α-cristobalite SiO2(101) with 4.9 single silanols per nm², surface O atom (bonded to Si, and to Mo of the adsorbate; 0.3 Å below the adsorbate-free surface's top heavy atom) beside the adsorbed product of the step O-Mo(NtBu)2(NMe2)* + H → O-Mo(NtBu)2* + HNMe2 (earlier: Mo(NtBu)2(NMe2)2 binds at O-H and loses NMe2 as HNMe2), coverage 0.61 per nm² by r2SCAN+rVV10 (remark: the product may have lower forms) => oxygen–silicon bond length 1.60 angstrom, O–Mo bond length to the adsorbate 1.95 angstrom